DFT results

| crystal | system | functional | Bader atomic charge of the Cu atom taking part in the reaction, at the transition state [e] | Bader atomic charge of the S atom taking part in the reaction, at the transition state [e] | Bader atomic charge of the Al atom taking part in the reaction, at the transition state [e] | Bader atomic charge of the H atom taking part in the reaction, at the transition state [e] |
|---|---|---|---|---|---|---|
| clean copper (111) surface | reaction [C4H9S]* + AlH3(NMe3) → H* + [C4H9S]AlH2(NMe3) (AlH3(NMe3) = trihydrido(trimethylamine)aluminium) at a full inhibitor layer of butanethiol (bound by BuSH → C4H9S* + ½ H2; 6.1 per nm²), less one molecule per cell,, 1.48 nm² cell | r2SCAN+rVV10 | 0.12 | -0.52 | 2.32 | -0.66 |